Q: What does DD-RSH-CAM give for N on O's site in YAG (Y3Al5O12) in Ia-3d (remark: an unsure finite-size correction; the carriers may be the host's own; a charge may not be stable; the host's gap may be too wide; this method missed its lab check)?
A: The (+5/+4) charge transition level above the VBM is 1.60 eV and the (+5/+4) charge transition level below the CBM is 6.49 eV.

Q: What does PBE0-D3(BJ) give for gaseous CoCl2(NCMe) (NCMe: acetonitrile)?
A: The molecular dipole is 9.49 D, the HOMO eigenvalue is -7.38 eV, the computed HOMO–LUMO gap is 4.72 eV, the E_ZPVE is 128.7 kJ/mol, the absolute entropy at 298 K (standard state) is 427 J/(mol K) and the harmonic wavenumber of the strongest infrared band is 448 cm^-1.